With r2SCAN, we obtain for ReGe2 (C2/m) a Hill shear modulus of 105.2 GPa, a polycrystalline Young's modulus (Hill) of 262.0 GPa, a Poisson's ratio (Voigt–Reuss–Hill average) of 0.246, a polycrystalline P-wave velocity of 5.232 km s⁻¹, a transverse acoustic velocity vT in polycrystalline form of 3.037 km s⁻¹ and a Debye temperature ΘD from the average sound velocity of 397.4 K.